{"compound": "TaN (tantalum nitride)", "space_group": "P-6m2", "system": "F_{i} diffusion, top of the minimum-energy path for diffusion along [001], 3 N and 6 Ta in the coordination shell of F", "method": "DFT (r2SCAN)", "lower vibrational energy ħω of F perpendicular to the migration path (host atoms fixed) [meV]": 79, "vibrational quantum of F for the higher of two modes orthogonal to the reaction coordinate (rigid host) [meV]": 79}
{"compound": "Pd2Si (palladium silicide)", "space_group": "P-62m", "system": "V_Pd–F complex, lowest-energy Pd site, F coordinated to 1 Si", "method": "DFT (r2SCAN)", "lowest of the three local vibrational mode energies of F (host atoms fixed) [meV]": 21, "ħω_2 of F in the frozen host (ω_1 ≤ ω_2 ≤ ω_3) [meV]": 25, "ħω_max of the three F modes (fixed host) [meV]": 59}
{"compound": "TiAl3 (titanium trialuminide)", "space_group": "I4/mmm", "system": "V_Ti–F complex, F adjacent to 3 Al", "method": "DFT (r2SCAN)", "lowest of the three local vibrational mode energies of F (host atoms fixed) [meV]": 9, "ħω_2 of F in the frozen host (ω_1 ≤ ω_2 ≤ ω_3) [meV]": 38, "ħω_max of the three F modes (fixed host) [meV]": 39}
{"compound": "HfN (hafnium nitride)", "space_group": "Fm-3m", "system": "F_{i} diffusion, highest-energy TS for 3D migration, F coordination: 2 Hf + 2 N", "method": "DFT (r2SCAN)", "lower vibrational energy ħω of F perpendicular to the migration path (host atoms fixed) [meV]": 68, "vibrational quantum of F for the higher of two modes orthogonal to the reaction coordinate (rigid host) [meV]": 88}